Simulation summary

Task: estimate the DFT (PBEsol) result for Fe_{Pt} (site 1 of 3) in Co4Pt5Zn (No. 123) (10% Fe doping).
Answer: density of states within about 0.4 eV of the Fermi level 1.004 states/eV per atom, spin polarisation near the Fermi level -52.79 % and largest spin moment on one atom 2.828 μB